Simulation summary

| formula | space group | system | theory | result |
|---|---|---|---|---|
| trigonal MgZn5Se4Te2 | P31m | - | HSE06 | theoretical lowest direct bandgap 2.238 eV |
| ScGaBr6 | Fm-3m | on the lattice of YGaBr6 | HSE06 | theoretical lowest direct bandgap 1.217 eV |
| triclinic C3H6N8 | P-1 | (001) biaxial strain, ε∥ = +2%, ε⊥ = 0 | HSE06+D3(BJ) | theoretical lowest direct bandgap 5.382 eV |
| rhombohedral CsRb4CuSb2 | R-3m | under +0.75% shear between [0001] and [1-100] | HSE06 | theoretical lowest direct bandgap 1.630 eV; strain energy per atom -0.705 meV/atom; tangential stress 0.010 GPa |